First-principles data

At the DFT-PBEsol level, HgZnS2 (Cm, no. 8) shows an electron effective mass of 0.07 m_e. According to DFT (r2SCAN), the (100) surface of HfZrSn2S8 (I-4m2, no. 119) (4.2 Å thick film) has a surface energy of 0.32 J/m2. At the SCAN+rVV10 level, phosphorus replacing selenium in Ta2Se (P4/nmm, no. 129) (substituted fraction x = 1/8) shows a density of states within about 0.4 eV of the Fermi level of 0.493 states/eV per atom. According to r²SCAN+SOC, titanium replacing hafnium in HfNb3V2N6 (P3m1, no. 156) (substituted fraction x = 1/4) has a density of states within about 0.4 eV of the Fermi level of 0.319 states/eV per atom. According to DFT-PBEsol, the (100) surface of TlSbO4 (Cmmm, no. 65) (3.4 Å thick film) has a mean distance to the nearest neighbour of 2.071 Å, a distance between the film's outermost nuclei of 2.683 Å and a shortest distance between two atoms of 2.039 Å. At the r²SCAN+rVV10 level, manganese replacing ruthenium (site 4 of 4) in Ru7Rh (P-6m2, no. 187) (Mn doping level: 14.3%) shows a density of states within about 0.4 eV of the Fermi level of 0.912 states/eV per atom. At the DFT-PBEsol level, a neutral Ti vacancy (site 2 of 3) in NbTi5O12 (C2/m) (36-atom cell, from the pure elements) shows a formation energy of 9.76 eV. According to DFT-PBEsol, a neutral nitrogen vacancy defect (next to 6 V) in HfVGaN (P-3m1, no. 164) (32-site supercell, all Δμ = 0 relative to the elemental phases) has a formation energy of 3.66 eV. At the DFT (r2SCAN) level, the (101) surface of Hf4FeSi (P4/mcc, no. 124) (8.2 Å thick film) shows a work function of 3.85 eV. According to r²SCAN+SOC, the (10-11) surface of Ta2MoN3 (P-62m, no. 189) (9.7 Å thick film) has a density of states within about 0.2 eV of the Fermi level of 0.328 states/eV per atom. At the sX-LDA level, a (100)-oriented film of CdHgS2 (~10 Å slab cut parallel to {110} of the cubic parent structure, with Se occupying the outermost S sites) shows an electron affinity of 4.70 eV. According to DFT-PBEsol, neutral platinum on the nickel site (next to 4 Fe, 3 Mn, 4 Ni and 1 Pt) in MnFe2Pt2Ni5 (C2/m, no. 12) (30-site supercell, all Δμ = 0 relative to the elemental phases) has a formation energy of -0.32 eV. According to DFT (r2SCAN), Fe4CoPdNi2 (I4mm, no. 107) has an elastic constant C13 of 166.0 GPa, an elastic constant C33 of 267.9 GPa, an elastic constant C44 of 95.50 GPa, a largest spin moment on one atom of 3.102 μB, a Poisson's ratio (Hill average) of 0.349 and a longitudinal speed of sound in a polycrystal of 5.455 km/s. According to hybrid DFT (HSE06), CuAgAu2Ga4O8 (C2/m, no. 12) has a computed band gap of 1.60 eV. According to hybrid DFT (HSE06), VCr2Pt8 (Immm, no. 71) has a computed band gap of 0.00 eV. At the PET-OMat-S (machine-learned potential) level, platinum replacing silver (site 3 of 4) in Pd3Ag7 (P-1, no. 2) (substituted fraction x = 1/21) shows a substitution energy of 0.12 eV.